Calculated properties

## SiCl3OCH(CH2N(CH3)2)(CH3) adsorbed on the nickel-terminated (100) surface of δ-phase Ni2Si (indexed with b < a < c)
detailed balance with unit sticking on rev-vdW-DF2 results
remark: this method missed its lab check on binding energies
base-10 logarithm of the desorption rate constant in s⁻¹ at 200 °C: 1.1
base-10 logarithm of the desorption rate constant in s⁻¹ at 300 °C: 4.1
base-10 logarithm of the desorption rate constant in s⁻¹ at 400 °C: 6.2